We ran r2SCAN meta-GGA on YRu$_{2}$RhB [P4/mmm] and found that its mean imaginary part of the interband dielectric function from 800 to 2500 nm is 26.